formula  space group  case  functional  remark  result
corundum (aluminium oxide)  -  technetium replacing aluminum (TcAl), charge 0, spin 1, about C1 symmetry, nucleus: Al with 6 O at 1.85 to 1.98 Å, 3.51 Å from the atom with the most spin  r2SCAN on HSE06 geometries  -  ²⁷Al nuclear quadrupole coupling constant (NQCC) 1.76 MHz; spin density integrated over the atom's Voronoi cell 0.004 electrons
aluminum nitride  -  calcium replacing aluminum next to calcium replacing aluminum (CaAl–CaAl), charge -1, spin 1/2, about Cs symmetry, nucleus: Al with 4 N at 1.84 to 1.91 Å, 2.99 Å from the atom with the most spin  DFT-HSE06  -  ²⁷Al nuclear quadrupole coupling constant (NQCC) -4.03 MHz; quadrupolar asymmetry parameter η_Q 0.09; spin density integrated over the atom's Voronoi cell -0.001 electrons; p-projected spin magnetization within the atom's PAW sphere -0.001 electrons
hafnium orthosilicate  I4₁/amd  lanthanum replacing hafnium next to aluminum replacing silicon (LaHf–AlSi), charge -1, spin 1/2, about C1 symmetry, nucleus: Al with 4 O at 1.69 to 1.75 Å, part of the defect, 1.75 Å from the atom with the most spin  DFT-HSE06  -  ²⁷Al nuclear quadrupole coupling constant (NQCC) -11.8 MHz; quadrupolar asymmetry parameter η_Q 0.83; spin density integrated over the atom's Voronoi cell -0.008 electrons; PAW-sphere s spin population of the atom -0.003 electrons; p-projected spin magnetization within the atom's PAW sphere -0.006 electrons
o-hafnium dioxide  Pca2₁  titanium replacing hafnium next to aluminum replacing hafnium (TiHf–AlHf), charge 0, spin 1/2, about C1 symmetry, nucleus: Al with 6 O at 1.88 to 2.03 Å, part of the defect, 1.88 Å from the atom with the most spin  PBEsol on HSE06 geometries  a lower, rearranged state exists; the electron may be partly the host's own  ²⁷Al nuclear quadrupole coupling constant (NQCC) -5.81 MHz; spin density integrated over the atom's Voronoi cell -0.007 electrons
Si2N2O  Cmc21  Al on Si's site next to F on O's site, charge -1, spin 1/2, about C1 symmetry, nucleus: Al with 3 N at 1.83 to 1.87 Å and 1 F at 1.84 Å, part of the defect, 2.86 Å from the atom with the most spin  r2SCAN on HSE06 geometries  this charge is never the stable one  ²⁷Al nuclear quadrupole coupling constant (NQCC) 9.20 MHz; spin density integrated over the atom's Voronoi cell 0.119 electrons
rutile titania  P4₂/mnm  magnesium replacing titanium next to aluminum replacing titanium (MgTi–AlTi), charge 0, spin 1/2, about C1 symmetry, nucleus: Al with 6 O at 1.77 to 2.04 Å, part of the defect, 2.04 Å from the atom with the most spin  DFT-HSE06  a lower, rearranged state exists  ²⁷Al nuclear quadrupole coupling constant (NQCC) 5.96 MHz; quadrupolar asymmetry parameter η_Q 0.72; spin density integrated over the atom's Voronoi cell -0.004 electrons; PAW-sphere s spin population of the atom -0.001 electrons; p-projected spin magnetization within the atom's PAW sphere -0.002 electrons; d-projected spin magnetization within the atom's PAW sphere -0.001 electrons